crystal	symmetry	system	theory	remark	result
HfSiO₄	I4₁/amd, tetragonal	H–La complex (Hᵢ–La(Hf)), C1 geometry, q = 0	PBEsol at r²SCAN's lattice	-	length of the H–O bond at the defect center in a supercell of 96 lattice sites with single-k-point sampling 1.028 angstrom; H···O separation between the defect's hydrogen atom and the nearest acceptor it points towards in the 96-site cell with a single k-point 1.69 angstrom
Cu2O	Pn-3m	interstitial H, charge +1, Cs symmetry	r²SCAN	the structure may be metastable in r2SCAN	H–O bond length at the defect 0.981 angstrom; H···O distance from the defect H atom to the nearest acceptor it points toward 2.151 angstrom; total spin moment m_spin 0 μB